HSE06-D3(BJ)//r2SCAN+rVV10 predicts that the etch step *Al + *NH2 + HF(g) + NH3(g) → *Al-F + NH3(g) + NH3(g) (HF turning NH2 into NH3, with NH3 as the proton's relay) on AlN(10-10) surface with one NH2 on every surface Al atom and one H on every surface N atom (periodic slab with a lateral area of 0.93 nm²) (remark: not checked against measurements; includes a rearrangement after desorption) has an energy cost of releasing both volatile products from the surface into the gas phase of 0.01 eV.